First-principles data

Formula	System	Functional	Remark	Result
aqueous cleavage of the Si-O bond of SiF3-OB(OH)3⁻ (a cluster model of borosilicate glass) by F⁻	3 further explicit waters, etchant at 1 mol/L, associative path	r²SCAN-D4/SMD//B3LYP-D4	this method missed its lab check; the change with temperature is unreliable; continuum solvation is poor at so high a charge	per-bond log10 TST rate (rate in s⁻¹) for 1 M etchant at T = 80 °C 6.0
Zr–O bond cleavage in Zr(OH)3-OZr(OH)3 (a cluster model of ZrO2) by NH3 in aqueous solution	3 further explicit waters, etchant at 1 mol/L, a path on which the metal first binds the new group	r²SCAN-D4/SMD//B3LYP-D4	this method missed its lab check; the change with temperature is unreliable; the metal has fewer neighbors than in many solids, so may react far more easily than its film; the metal may hold too few waters; ωB97M-V's barriers on metals are below measured ones; forms with a further bridge, which can be much lower, were left out	per-bond log10 TST rate (rate in s⁻¹) for 1 M etchant at T = 80 °C 3.8
the aqueous cleavage of the Si-O bond of SiF3-OSi(CH3)3 (a cluster model of a silylated oxide or low-k film) by H3PO4	3 further explicit waters, etchant at 1 mol/L, associative path	r²SCAN-D4/SMD//B3LYP-D4	this method missed its lab check; the change with temperature is unreliable	per-bond log10 TST rate (rate in s⁻¹) for 1 M etchant at T = 80 °C 3.6; per-bond log10 TST rate (rate in s⁻¹) for 1 M etchant at T = 160 °C 3.2
HF2⁻ attack on a Hf(OH)3-OHf(OH)3 cluster representing HfO2 with Hf–O bond rupture in aqueous medium	no further explicit waters, etchant at 1 mol/L, a path on which the metal first binds the new group	r²SCAN-D4/SMD//B3LYP-D4	this method missed its lab check; the change with temperature is unreliable; the metal has fewer neighbors than in many solids, so may react far more easily than its film; the metal may hold too few waters; with so few waters the separated reactants lie too high, so the etchant seems too reactive; ωB97M-V's barriers on metals are below measured ones; forms with a further bridge, which can be much lower, were left out	per-bond log10 TST rate (rate in s⁻¹) for 1 M etchant at T = 80 °C 4.3
H3PO4-assisted hydrolysis of the Si–O bond in Si(OH)3-OTi(OH)3 (titanium silicate cluster model) in aqueous solution	3 further explicit waters, etchant at 1 mol/L, associative path	ωB97M-V/C-PCM//B3LYP-D4	this method missed its lab check; the change with temperature is unreliable; the metal has fewer neighbors than in many solids, so may react far more easily than its film; the metal may hold too few waters; forms with a further bridge, which can be much lower, were left out	per-bond log10 TST rate (rate in s⁻¹) for 1 M etchant at T = 80 °C -4.2; per-bond log10 TST rate (rate in s⁻¹) for 1 M etchant at T = 160 °C -3.4
oxidative attack of H2O2 on the In–P bond of the InCl2(H2O)–PH2 cluster model of InP in water	3 further explicit waters, etchant at 1 mol/L, multistep oxidation	ωB97M-V/C-PCM//B3LYP-D4	this method missed its lab check; the change with temperature is unreliable; probably too high, as this functional overestimates saddles with a long O-O bond; the metal has fewer neighbors than in many solids, so may react far more easily than its film; the metal may hold too few waters; ωB97M-V's barriers on metals are below measured ones	per-bond log10 TST rate (rate in s⁻¹) for 1 M etchant at T = 80 °C -2.7
aqueous cleavage of the Si-C bond of Si(OH)3-CH2SiH3 (a cluster model of SiC or SiCO) by water (helped by ethylenediamine)	3 further explicit waters, etchant at 1 mol/L, associative path	ωB97M-V/C-PCM//B3LYP-D4	this method missed its lab check; the change with temperature is unreliable	per-bond log10 TST rate (rate in s⁻¹) for 1 M etchant at T = 80 °C -5.8
aqueous reaction of HF with Ge(OH)3-NHGe(OH)3 (a model cluster for the oxidised surface of germanium nitride) that breaks the Ge–N bond	3 further explicit waters, etchant at 1 mol/L, associative path	ωB97M-V/C-PCM//B3LYP-D4	this method missed its lab check; the change with temperature is unreliable	per-bond log10 TST rate (rate in s⁻¹) for 1 M etchant at T = 80 °C 5.8
the aqueous oxidation of the Si-Si bond of SiH3-SiH3 (a cluster model of silicon) by H2O2 with NH3	3 further explicit waters, etchant at 1 mol/L, its parts already together, multistep oxidation	DLPNO-CCSD(T)/CBS//B3LYP-D4 plus ωB97M-V/SMD solvation	this method missed its lab check; the change with temperature is unreliable	log₁₀(k_TST/s⁻¹) per bond (80 °C, [preassociated etchant] = 1 M) -0.5
the aqueous cleavage of the Si-B bond of Si(OH)3-BH3⁻ (a cluster model of boron-doped silicon) by HF2⁻	3 further explicit waters, etchant at 1 mol/L, direct path with no adduct	ωB97M-V/C-PCM//B3LYP-D4	this method missed its lab check; the change with temperature is unreliable; continuum solvation is poor at so high a charge	per-bond log10 TST rate (rate in s⁻¹) for 1 M etchant at T = 80 °C -5.6
aqueous oxidation of the Si-H bond of Si(OSiH3)3-H (a cluster model of silicon's native oxide) by H2O2 with HCl	3 further explicit waters, etchant at 1 mol/L, its parts already together, multistep oxidation	LC-ωPBE-D3(BJ)/SMD//B3LYP-D4	this method missed its lab check; the change with temperature is unreliable	log₁₀(k_TST/s⁻¹) per bond (80 °C, [preassociated etchant] = 1 M) -9.2
the aqueous cleavage of the Si-O bond of Si(OH)3-OGa(OH)2(H2O) (a cluster model of a silicate of Ga) by H3PO4	3 further explicit waters, etchant at 1 mol/L, associative path	r²SCAN-D4/SMD//B3LYP-D4	this method missed its lab check; the change with temperature is unreliable; the metal has fewer neighbors than in many solids, so may react far more easily than its film; the metal may hold too few waters; forms with a further bridge, which can be much lower, were left out	per-bond log10 TST rate (rate in s⁻¹) for 1 M etchant at T = 80 °C 4.5; per-bond log10 TST rate (rate in s⁻¹) for 1 M etchant at T = 160 °C 5.7
the aqueous cleavage of the Si-H bond of Si(GeH3)(SiH3)(OH)-H (a cluster model of SiGe) by HF2⁻	3 further explicit waters, etchant at 1 mol/L, associative path	PBE0-D3(BJ)/SMD//B3LYP-D4	this method missed its lab check; the change with temperature is unreliable	per-bond log10 TST rate (rate in s⁻¹) for 1 M etchant at T = 80 °C 3.5
aqueous oxidation of the Si-Si bond of SiH-Si under the dimer of a nine-atom cage cut from Si(100) and capped with H (a cluster model of silicon) by peracetic acid	3 further explicit waters, etchant at 1 mol/L, one-step oxidation	r²SCAN-D4/SMD//B3LYP-D4	this method missed its lab check; the change with temperature is unreliable	per-bond log10 TST rate (rate in s⁻¹) for 1 M etchant at T = 80 °C 0.6
Si-N bond breaking by 2 HF (aqueous, Si3N4 cluster model Si(OH)3-NHSiH3)	3 further explicit waters, etchant at 1 mol/L, its parts already together, associative path	ωB97M-V/C-PCM//B3LYP-D4	this method missed its lab check; the change with temperature is unreliable; ωB97M-V's Si-N barriers are far below those from measured etch rates	log₁₀(k_TST/s⁻¹) per bond (80 °C, [preassociated etchant] = 1 M) 6.2
the aqueous oxidation of the Ge-Ge bond of GeH(GeH3)F-GeH3 (a cluster model of germanium) by HO2⁻	3 further explicit waters, etchant at 1 mol/L, multistep oxidation	r²SCAN-D4/SMD//B3LYP-D4	this method missed its lab check; the change with temperature is unreliable; ωB97M-V's barriers for Ge and SiGe are far above those from measured etch rates	per-bond log10 TST rate (rate in s⁻¹) for 1 M etchant at T = 80 °C 7.0